| compound | symmetry | system | method | result |
|---|---|---|---|---|
| NiHfS2 | P63mc | temperature: 600, doping: 21 | scattering in proportion to the density of states in r2SCAN | n-type Seebeck coefficient S (n = 10²¹ cm⁻³, T = 600 K, τ⁻¹ ∝ DOS) -129 uV/K; p-type Seebeck coefficient S (p = 10²¹ cm⁻³, T = 600 K, τ⁻¹ ∝ DOS) -19 uV/K |
| tetragonal Ba<sub>2</sub>CaHg<sub>2</sub> | P4/mbm, #127 | - | r2SCAN+rVV10 | hyperbolic bandwidth 0.00 eV; CIELAB chroma 16; L* 82; a* value -3; CIELAB yellow-blue coordinate b* 16; lowest plasma energy ħω_p over all polarisations 2.59 eV |
| rhombohedral Ga<sub>2</sub>GeO<sub>6</sub>Zn | R3, #146 | - | a calculation of effective masses (r2SCAN on HSE06's structure, without spin-orbit coupling) | depth of the highest opposite-spin valence state below the valence band maximum 0.00 eV |
| rhombohedral Pd<sub>5</sub>Se<sub>6</sub>Tl<sub>2</sub> | R-3m, #166 | - | GGA-PBEsol | net magnetic moment μ 0.0 μ_B/atom |
| orthorhombic CdCs<sub>2</sub>Sn<sub>4</sub> | Imm2, #44 | - | r2SCAN meta-GGA | ε<sub>∞</sub> 7.34 |
| tetragonal KBH<sub>4</sub> (potassium tetrahydridoborate) | P4<sub>2</sub>/nmc, #137 | - | r2SCAN+rVV10 | differential Raman cross-section per unit volume of the most intense peak between 1500 and 3000 cm⁻¹ 222.8 10⁻⁹ per cm and steradian |
| orthorhombic ordered IrGe<sub>0.5</sub>Si<sub>0.5</sub> | Pmn2<sub>1</sub>, #31 | - | GGA-PBEsol | E<sub>f</sub> -0.5 eV atom⁻¹ |
| orthorhombic BeSb<sub>2</sub> | C222<sub>1</sub>, #20 | - | r2SCAN meta-GGA | electronic dielectric permittivity ε<sub>el</sub> (r2SCAN meta-GGA) 11.35 |
| orthorhombic AlPS<sub>4</sub> (aluminium thiophosphate) | P222, #16 | - | time-dependent LDA | main EELS peak energy (TDDFT) 18.7 eV |
| hexagonal Ga<sub>3</sub>LaPd<sub>2</sub> | P6/mmm, #191 | - | r2SCAN+rVV10 | volumetric mass density 8.57 g cm⁻³; formation energy with respect to competing phases 18 meV atom⁻¹; cohesive energy per atom 4.50 eV atom⁻¹; electronic density of states at the Fermi level N(E<sub>F</sub>) 0.38 per eV per atom |
| monoclinic Be<sub>4</sub>CaSi<sub>4</sub>Sr | P2/m, #10 | no spin | r2SCAN meta-GGA | volumetric mass density 2.93 g cm⁻³; cohesive energy per atom 4.01 eV atom⁻¹; electronic density of states at the Fermi level N(E<sub>F</sub>) 0.109 per eV per atom |
| monoclinic ClO<sub>4</sub>Ta | Cc, #9 | - | r2SCAN+rVV10 | lowest optical phonon frequency 43 1/cm; ω<sub>max</sub>(Γ) with LO–TO splitting 960 1/cm; combined spectral width of the hyperbolic regions 560 1/cm; lowest polar phonon frequency 69 1/cm |
| tetragonal BeCd<sub>4</sub>S<sub>5</sub> | I-4, #82 | - | HSE06 hybrid DFT | theoretical band gap 2.6 eV |
| hexagonal As<sub>3</sub>Cs<sub>3</sub>Li<sub>2</sub>Sn | P-62m, #189 | - | r2SCAN+rVV10 | theoretical band gap 1.1 eV |
| rhombohedral O<sub>2</sub>SnTl<sub>2</sub> | R-3m, #166 | - | rev-vdW-DF2 | volumetric mass density 8.99 g cm⁻³; electronic density of states at the Fermi level N(E<sub>F</sub>) 0.13 per eV per atom |
| Zn5Al | Cmmm | - | r2SCAN meta-GGA | E<sub>f</sub> 0.0 eV atom⁻¹ |
| hexagonal Pd<sub>3</sub>Pt<sub>3</sub>Ti<sub>2</sub> | P6<sub>3</sub>/mmc, #194 | - | GGA-PBEsol | volumetric mass density 14.19 g cm⁻³; electronic density of states at the Fermi level N(E<sub>F</sub>) 0.18 per eV per atom |
| orthorhombic ordered Rb<sub>0.5</sub>Na<sub>0.5</sub>As | C222<sub>1</sub>, #20 | - | r2SCAN+rVV10 | E<sub>f</sub> -0.5 eV atom⁻¹ |
| hexagonal BaNaSb | P-62m, #189 | - | r2SCAN+rVV10 with independent particles and G0W0's gap, at long wavelengths | static birefringence Δn (IPA) 0.016; long-wavelength refractive index (IPA) 2.77 |
| CrB-type calcium monosilicide | Cmcm, #63 | - | r2SCAN, for the best-conducting or the mean polarisation | ħω_p of the lowest plasmon (most conductive polarisation or polarisation average) 13.04 eV |
| tetragonal Al<sub>2</sub>Ga<sub>2</sub>KNa | P4mm, #99 | - | r2SCAN meta-GGA | E<sub>f</sub> -0.1 eV atom⁻¹ |
| hexagonal InI (indium monoiodide) | P6<sub>3</sub>/mmc, #194 | carriers: electrons | a calculation of masses (PBEsol's bands fitted to HSE06's, with spin-orbit coupling) | minimum same-k energy spacing from the lowest conduction band to the next near the conduction band minimum in HSE06 1.38 eV; limited electron m*<sub>DOS</sub> (HSE06) 0.54 m0 |
| WMoS4 | P-6m2 | - | HSE06 hybrid DFT | assured DOS mass m<sub>d</sub>* for holes from HSE06 0.59 m0; average in-plane hole effective mass (HSE06) 0.51 m0 |
| Sr4As2O | I4/mmm | - | r2SCAN meta-GGA | ε<sub>∞</sub> 6.70; min ω<sub>opt</sub>(Γ) 50 1/cm; ω<sub>max</sub>(Γ) with LO–TO splitting 395 1/cm; mean polar phonon frequency 60 1/cm |
| rhombohedral AsLiO<sub>5</sub>Th<sub>3</sub> | R-3m, #166 | - | r2SCAN meta-GGA | E<sub>f</sub> -3.4 eV atom⁻¹ |
| Ba(N3)Cl | P21/m | - | r2SCAN+rVV10 | net magnetic moment μ 0.0 μ_B/atom |
| tetragonal GeTeTh | P4/nmm, #129 | - | r2SCAN+rVV10 | mean atomic volume 27 A^3/atom |
| rhombohedral B<sub>4</sub>Hg<sub>6</sub>O<sub>9</sub> | R3, #146 | - | an independent-particle absorption spectrum (r2SCAN, shifted to HSE06's gap) | birefringence (λ = 589 nm) 0.172; n(589 nm) 2.16; theoretical absorption onset relative to the band gap 0.16 eV |
| cubic Co<sub>2</sub>MnNb | Fm-3m, #225 | - | r2SCAN meta-GGA | E<sub>f</sub> -0.2 eV atom⁻¹ |
| tetragonal Cl<sub>5</sub>CuPdRb<sub>2</sub> | P4/mmm, #123 | - | HSE06 hybrid DFT | mean atomic volume 27 A^3/atom |
| CsCl-type CdY | - | - | phonons alone in r2SCAN, at 300 K | r2SCAN electron mean free path at room temperature 4.8 nm |
| BaSrH3 | Pm-3m | - | BEEF-vdW | E<sub>f</sub> -0.3 eV atom⁻¹ |